Computed values

Crystal & Space group & Functional & Calculated energy band gap [eV] \\
\hline
Na2Ba7Si2S7 & P21/m & DFT (r2SCAN) & 1.66 \\
Li11Mg6Al15As4Se8S20 & P-42m & hybrid DFT (HSE06) & 3.66 \\